formula  space group  theory  result
Sr<sub>2</sub>MnCl<sub>6</sub>  P2<sub>1</sub>/c, No. 14  DFT-HSE06  calculated band gap E<sub>g</sub> 5.21 eV
Li<sub>4</sub>GaSbO<sub>6</sub>  C2, No. 5  DFT-HSE06  calculated smallest direct band-gap energy E<sub>g</sub>,dir 5.76 eV; calculated E<sub>g</sub> (with SOC) 5.61 eV; calculated smallest same-k valence-to-conduction gap with SOC 5.76 eV
RbLiSnSb<sub>2</sub>  I-4m2, No. 119  r2SCAN+rVV10  L* 66; CIELAB a* -2; CIELAB b* -7; metric chroma C*<sub>ab</sub> 7
MgZrCu<sub>3</sub>  Cmcm, No. 63  DFT-r2SCAN  plasma energy 4.28 eV; rms electron group velocity at E<sub>F</sub> 4.46 ×10⁵ m/s; resistivity–mean free path product (ρλ) 13.0 ×10⁻¹⁶ Ω m²; lowest plasma frequency ω<sub>p</sub> 3.69 eV; largest principal value of ω<sub>p</sub> 5.09 eV; resistivity × MFP along the best axis 9.47 ×10⁻¹⁶ Ω m²